When the (001) surface of In2MoO6 [P42/mnm] (9.6 Å film) is calculated with r2SCAN meta-GGA, the electron affinity is 3.15 eV.

We ran AM05 on a 2D sheet of In<sub>3</sub>GaSe<sub>4</sub> (remark: doubtful) and found that its electron affinity is 4.43 eV.

We ran r2SCAN meta-GGA on the (110) facet of cubic barium yttrium niobate [Fm-3m] (6.0 Å film) and found that its electron affinity is 2.43 eV.

We ran optB88-vdW on the (11-20) facet of trigonal MgZnPI [P3m1] (6.4 Å film) and found that its electron affinity is 3.50 eV.

We ran HSE06 hybrid DFT on the (11-20) facet of rhombohedral ScInN<sub>2</sub> [R-3m] (14.8 Å film) and found that its electron affinity is 3.17 eV.

We ran HSE06@PBE on the (010) facet of orthorhombic gold trisulfide [Fdd2] (3.6 Å film) (remark: doubtful: the step to a band edge, which was taken from another method's bands, may not hold here) and found that its electron affinity is 5.83 eV.

We ran DFT (PBEsol) on the (010) facet of monoclinic SnGeO<sub>4</sub> [P2<sub>1</sub>/c] (9.8 Å film) and found that its electron affinity is 6.47 eV.

When a (11-20) thin film of GaAlAs<sub>2</sub> (about 10 Å thick ({110} on the underlying cubic axes), with Sb for the outermost As) is calculated with r²SCAN+D3(BJ), the electron affinity is 4.21 eV.

When the (001) facet of orthorhombic digallium tetrachloride [Pnna] (4.7 Å film) is calculated with DFT (PBEsol), the electron affinity is 2.90 eV.

When a 2D sheet of rhombohedral InGaSSe [R3m] (1 layer) is calculated with PBE0@PBE (remark: doubtful), the electron affinity is 3.35 eV.

When the (10-10) facet of wurtzite gallium monophosphide [P6<sub>3</sub>mc] (13.5 Å film) is calculated with DFT (PBE), the electron affinity is 3.86 eV. Experimentally, GaP (zincblende, F-43m) has an electron affinity of 3.8 eV (298 K).

We ran rev-vdW-DF2 on the (10-10) facet of hexagonal InScS<sub>3</sub> [P6<sub>3</sub>/mmc] (3.6 Å film) and found that its electron affinity is 5.77 eV.